DFT results

| Formula | Symmetry | System | Method | Remark | Result |
|---|---|---|---|---|---|
| Ga4AlSb5 | R3m | (11-20) surface, 8.7 Å film | r2SCAN+D3(BJ)+SOC | doubtful: it includes the strain energy of another functional's geometry | surface energy σ 0.69 J/m^2 |
| Li4GeSiS6 | Cm | - | DFT (PBEsol) | doubtful: it includes the strain energy of another functional's geometry | ΔH_f -0.99 eV per atom |
| fluorite-type NiSi2 | - | (111) surface, 6.3 Å film | WC | doubtful: it includes the strain energy of another functional's geometry | surface energy σ 1.21 J/m^2 |
| TiSi (titanium silicide) | Cmmm | neutral Ti vacancy, 32-atom cell | DFT (PBEsol) | - | average DOS within approximately ±0.4 eV of the Fermi level 0.636 states/eV per atom |
| Fe-Pt-Pd compound Fe2PtPd | Cmmm | - | r2SCAN+rVV10 | doubtful: it includes the strain energy of another functional's geometry | ΔH_f -0.23 eV per atom |
| B2 FeRh | Pm-3m | (110) surface, 6.4 Å film | DFT (PBE) | - | avg. NN distance r_NN 2.567 angstrom; slab thickness d between the centres of the outermost atoms 4.320 angstrom; shortest interatomic contact 2.526 angstrom |
| Mn3Sn | P63/mmc | (0001) surface, 8.6 Å film | PET-OMat-S (machine-learned potential) | - | surface energy σ 1.29 J/m^2 |
| Ni7Si4 (nickel silicide) | P-6m2 | Al on the Si site (3-fold site), 25% Al | revPBE | doubtful: the average over energy may be far from the value at the Fermi level itself, and can even change the other way | average DOS within approximately ±0.4 eV of the Fermi level 0.530 states/eV per atom |
| InGaAlAs3 (indium gallium aluminum arsenide) | Cm | (010) surface, 8.3 Å film | DFT (PBE) | - | conduction band minimum below the vacuum level 3.86 eV |
| PbICl | - | two-dimensional crystal | r2SCAN meta-GGA | - | in-plane ⟨Y_2D⟩ 13.80 N/m |
| K3TaNb2O9 | Amm2 | neutral Nb vacancy, 30-atom cell, from the pure elements | r2SCAN meta-GGA | doubtful: it includes the strain energy of another functional's geometry | formation enthalpy 15.01 eV |
| Ga2AsP | Cm | (010) surface, 17.6 Å film | DFT (PBE) | - | IP 5.02 eV |
| MnP-type PdSi | - | (010) surface, 6.9 Å film | DFT (PBE) | - | average DOS within approximately ±0.2 eV of the Fermi level 0.411 states/eV per atom |
| Hf3S3TeSe2 | C2/m | - | DFT-LDA | doubtful: it includes the strain energy of another functional's geometry | mixing energy relative to HfSSe and HfSTe in the P-3m1 structure 6.503 meV atom⁻¹ |
| TiTaC2 (titanium tantalum carbide) | P4/mmm | (110) surface, 6.6 Å film | optB88-vdW | doubtful: it includes the strain energy of another functional's geometry | surface energy σ 1.87 J/m^2 |
| Fe-Pd compound FePd | R-3m | - | DFT (PBEsol) | - | atomic volume 13.3 Å³ per atom |